Crystal & Symmetry & Functional & Formation energy [eV/atom] \\
\hline
Pd$_{5}$CaSi & P4/mmm, #123 & r2SCAN & -0.64 \\